Simulation summary

compound & symmetry & case & method & remark & result \\
\hline
bare Rh(111) slab & - & B atom (bonded to 3 C, and to 3 Rh of the surface) of intact adsorbed BMe3, adsorbed at an areal density of 1.01/nm² & r²SCAN on r²SCAN+rVV10 geometries & - & Bader atomic charge q(B) in the electronic ground state 1.78 e; Bader atomic charge q(B) in the core-hole final state, hole charge counted 0.01 e; core-hole-induced increase in the adsorbate's Bader electron count (overestimates CT) 0.90 \\
amorphous HfO$_{2}$ with a surface OH density of 6.7 nm⁻² & - & B atom (bonded to 3 F, and to O of the surface) of intact adsorbed BF3, adsorbed at an areal density of 0.84/nm² & r²SCAN on r²SCAN+rVV10 geometries & one small patch, and a learned potential made the glass; a bond of the surface opens & Bader atomic charge q(B) in the electronic ground state 2.45 e; Bader atomic charge q(B) in the core-hole final state, hole charge counted 2.29 e; core-hole-induced increase in the adsorbate's Bader electron count (overestimates CT) 0.48 \\
h-BN & P6$_{3}$/mmc, No. 194 & pair made of N-site O and a missing B atom, at the measured lattice, charge -2, atom: B with 1 O at 1.37 Å and 2 N at 1.45 Å, 1.4 Å from the defect & r2SCAN meta-GGA & - & ground-state q$_{Bader}$(B) 2.27 e; shift in the QTAIM atomic charge of B from its value in the defect-free crystal 0.05 e \\
clean Si(100)-p(2×2) with buckled dimers & - & B atom (in BCl2; bonded to 2 Cl, and to Si of the surface) of reacted BCl3 (split into BCl2 (on Si) and Cl (on Si)), adsorbed at an areal density of 0.85/nm² & r²SCAN on r²SCAN+rVV10 geometries & other products may be lower & Bader atomic charge q(B) in the electronic ground state 0.84 e \\
hydroxylated α-Al$_{2}$O$_{3}$(0001) slab carrying 15.3 bridging OH groups per square nanometer of surface & - & B atom (in BCl2; bonded to 2 Cl, and to O of the surface) of the adsorbed product of the step O-H* + BCl3 → O-BCl2* + HCl, adsorbed at an areal density of 0.73/nm² & r²SCAN on r²SCAN+rVV10 geometries & the product may have lower forms & Bader atomic charge q(B) in the electronic ground state 2.16 e \\
bare NiSi(010), in the setting Pnma, whose b is the shortest axis & - & B atom (in B2H5; bonded to 3 H and B, and to Si and Ni of the surface) of reacted B2H6 (split into B2H5 (on Ni and Si) and H (on Si)), coverage 0.89 per nm² & r²SCAN on r²SCAN+rVV10 geometries & the thin slab distorts; the surface is metastable, as it has a lower form; other products may be lower & Bader atomic charge q(B) in the electronic ground state 0.66 e; Bader atomic charge q(B) in the core-hole final state, hole charge counted -0.72 e; core-hole-induced increase in the adsorbate's Bader electron count (overestimates CT) 0.96 \\
a-HfO$_{2}$ between two TiN(001) contacts (5.2 extra O/nm²) & - & added B atom (bonded to 3 O at 1.36 to 1.42 Å; 2.4 Å into the amorphous HfO2 from the electrode's outer plane) at interstitial B (2.4 Å into the amorphous HfO2 from the electrode's outer plane) in a stack & r2SCAN meta-GGA & one small model of the interface; the stack has a lower, rebuilt form; includes a wider rearrangement of the stack & net atomic charge of B from Bader analysis of the ground state 2.42 e; number of electrons gained by the core-ionized atom in bands within ~1 eV of E$_{F}$ 0.15 \\
bare CoSi2(111), ending in a Si-Co-Si trilayer & - & B atom (in BF2; bonded to 2 F, and to Co of the surface) of reacted BF3 (split into BF2 (on Co) and F (on Si)), coverage 0.91 per nm² & r²SCAN on r²SCAN+rVV10 geometries & other products may be lower & Bader atomic charge q(B) in the electronic ground state 1.53 e; Bader atomic charge q(B) in the core-hole final state, hole charge counted 1.01 e; core-hole-induced increase in the adsorbate's Bader electron count (overestimates CT) 1.15 \\
WSi2 & I4/mmm & B migration by the interstitial mechanism, at the highest saddle for diffusion along [001], B next to 4 Si and 2 W & r2SCAN meta-GGA & - & Bader charge on B -1.53 e; B Bader volume 10.2 Å³ \\
(101) face of alpha-cristobalite SiO$_{2}$ carrying 4.9 hydroxyls per square nanometre as single silanols & - & B atom (bonded to 3 F, and to O of the surface) of intact adsorbed BF3, adsorbed at an areal density of 0.61/nm² & r²SCAN on r²SCAN+rVV10 geometries & - & Bader atomic charge q(B) in the electronic ground state 2.46 e; Bader atomic charge q(B) in the core-hole final state, hole charge counted 2.35 e; core-hole-induced increase in the adsorbate's Bader electron count (overestimates CT) 0.35 \\
4H-SiC & - & pair made of C-site B and C-site F, 4H polytype, charge +2, on the C site with 4 Si at 1.89 Å and the C site with 4 Si at 1.88 to 1.90 Å, atom: B with 4 Si at 1.84 to 1.97 Å, part of the defect & r2SCAN meta-GGA & - & ground-state q$_{Bader}$(B) -2.57 e \\
w-AlN & - & pair made of Al-site B and H in an interstitial position, charge +1, atom: B with 3 N at 1.52 to 1.53 Å, part of the defect & r2SCAN meta-GGA & - & ground-state q$_{Bader}$(B) 2.14 e \\
diamond-cubic Ge & - & pair made of B on a lattice site and F in an interstitial position, at the measured lattice, charge 0, atom: B with 1 F at 1.50 Å and 3 Ge at 2.13 to 2.14 Å, part of the defect & r2SCAN meta-GGA & - & ground-state q$_{Bader}$(B) 0.34 e \\
Cu & Fm-3m, No. 225 & interstitial B at the intrinsic stacking fault on (111) & r2SCAN meta-GGA & - & Bader charge of B at the lowest-energy site in the fault -0.25 e; d$_{NN}$(B), lowest-energy fault site 1.943 Å; Bader charge of B far from the fault -0.25 e; shortest interatomic distance to B at a site far from the fault 1.94 Å; relaxation volume Ω$_{rel}$ in the bulk-like region distant from the fault 10.3 Å³ \\
InN & P6$_{3}$mc, No. 186 & B on In's site at the I2 stacking fault on (0001), charge state 0 & r2SCAN meta-GGA & - & Bader charge of B at the site nearest the fault plane 2.15 e; nearest-neighbour distance of B at the site closest to the fault plane 1.673 Å; Bader charge of B far from the fault 2.22 e; shortest interatomic distance to B at a site far from the fault 1.546 Å; relaxation volume Ω$_{rel}$ in the bulk-like region distant from the fault -18.7 Å³ \\
single B atom inserted into amorphous Ta$_{2}$N & - & in one cell, at the most stable site, with nearby atoms Ta 2.30, Ta 2.33, Ta 2.36, Ta 2.43, Ta 2.44, Ta 2.47, Ta 2.49 Å away & r2SCAN meta-GGA & a learned potential made the glass & Bader charge on B -1.54 e; partial atomic volume Ω_B (rough estimate) 2.5 Å³; greatest distance moved by a host atom (one of the tantalum atoms) 0.17 Å \\